First-principles data

| Compound | Symmetry | System | Method | Remark | Result | experimental value |
|---|---|---|---|---|---|---|
| (11-20)-oriented AlCu surface | P-6m2 | 8.3 Å slab | GGA-PBEsol | - | density of electronic states g(E) within roughly 0.2 eV on either side of the Fermi level 0.365 states/eV per atom | - |
| ordered AlP0.25As0.75 | Pmm2 | Ge_As center (site 2 of 2), on 1 of 12 sublattice sites | GGA-PBE | doubtful: it includes the strain energy of another functional's geometry | ΔE_sub 1.90 eV | - |
| Ti3GeO8 | P2 | - | rigid-ion Morse (force field) | - | volume 10.1 Å^3/atom | - |
| (111)-oriented L12 FeNi3 surface | - | 4.0 Å slab | GGA-PBEsol | - | vacuum work function 5.13 eV | - |
| (11-20)-oriented MgAl2N2 surface | R-3m | 9.1 Å slab | SCAN | - | ionization potential 4.13 eV | - |
| MgCd3O4 | P-43m | - | RPBE | - | E_form -1.45 eV per atom | - |
| WIr3O8 | Immm | Bi substituting for Ir (site 1 of 2), 1 in 6 | LAK | - | density of electronic states g(E) within roughly 0.4 eV on either side of the Fermi level 0.366 states/eV per atom | - |
| Bi2S3 | R-3m | freestanding sheet, 1-layer slab | PBE+D3(BJ) | - | ionization potential 6.39 eV | - |
| (11-20)-oriented ordered Hf0.5Zr0.5C surface | P-6m2 | 6.7 Å slab | r2SCAN meta-GGA | - | surface energy σ 3.34 J/m2 | - |
| TaNbP2 | Imm2 | (010) surface, 10.0 Å film | GGA-PBE | - | avg. NN distance rNN 2.481 angstrom; vertical distance between the film's topmost and bottommost nuclei 8.496 angstrom; min. internuclear distance 2.392 angstrom | - |
| ZnAl6 | R-3m | N_i[0] center, in the aluminum-rich limit, using a cell of 28 atoms | r2SCAN meta-GGA | doubtful: it includes the strain energy of another functional's geometry | defect formation energy -1.20 eV | - |
| EuCd2As2 | P-3m1 | (0001) surface, 21.8 Å film | GGA-PBEsol | doubtful | density of electronic states g(E) within roughly 0.2 eV on either side of the Fermi level 0.315 states/eV per atom; spin polarization near the Fermi level 87.30 % | - |
| Ru6Ga5Al | Pmmm | neutral Ru vacancy (next to 8 Ga), 24-atom cell | GGA-PBE | - | density of electronic states g(E) within roughly 0.4 eV on either side of the Fermi level 0.749 states/eV per atom | - |
| Sc2InN3 | P-3m1 | (10-10) surface, 5.6 Å film | GGA-PBE | - | electron affinity χ 3.47 eV | - |
| Li2TaSbO6 | R-3 | - | MACE-MPA-0 (machine-learned potential) | - | bulk modulus K 136 GPa | - |
| (100)-oriented WCrSi4 surface | Cmmm | 6.7 Å slab | GGA-PBE | doubtful | vacuum work function 4.30 eV | - |
| IrAl | - | (110) film, about 11 Å thick, with Pt for the outermost Al | GGA-PBEsol | - | vacuum work function 5.71 eV | - |
| KO3Br | R3m | - | GGA-PBE | - | unit-cell parameter a 6.049 angstrom; cell length c 8.871 angstrom | a = 6.02, c = 8.16 Å (G0_7 type) |
| (010)-oriented HfSnS4 surface | Pc | 6.3 Å slab | GGA-PBEsol | - | ionization potential 6.18 eV | - |
| (010)-oriented Ba3Zn2As4 surface | C2/m | 9.0 Å slab | HSE06 hybrid DFT | - | calculated VBM–CBM gap 0.54 eV | - |
| Nb3WTe6S2 | - | freestanding sheet | r²SCAN+rVV10 | doubtful: it includes the strain energy of another functional's geometry | E_form -0.52 eV per atom | - |
| α-Ga2O3 | R-3c | - | GGA-PBEsol | - | unit-cell parameter a 5.006 angstrom; cell length c 13.46 angstrom; mass density 6.395 g cm⁻³; avg. NN distance rNN 1.932 angstrom; min. internuclear distance 1.932 angstrom | a = 4.982, c = 13.439 Å (corundum), density 6.4 g/cm³ (α) |
| ordered Na0.5Li0.5Ta0.5Nb0.5O3 | C2 | - | GGA-PBE | - | mean nearest-neighbour (NN) distance of lithium for a coordination number of 4 2.053 angstrom; mean nearest-neighbour (NN) distance of sodium for a coordination number of 4 2.381 angstrom | - |
| FeCoGaAl | P4mm | Si_Ga center, on 1 of 8 sublattice sites | GGA-PBE | - | unit-cell parameter a 2.869 angstrom; cell length c 5.713 angstrom; average nearest-neighbor distance at the 8-coordinate dopant site 2.419 angstrom; volumetric strain based on volume per atom -0.905 % | - |